DFT results

When C42H24N4 [P-1] is calculated with r2SCAN+rVV10, the electron effective mass along a is 0.69 m0 and the electron effective mass at 17° from the normal to the ab plane is 13 m0.